Ge-doped Σ9 (114)[1-10] symmetric tilt grain boundary of fcc Rh, substituting on the most open Rh site, one solute atom per 1.23 nm² by r2SCAN (remark: this method missed its lab check) => segregation energy relative to a substitutional site in bulk Rh (negative = favorable segregation) -0.08 eV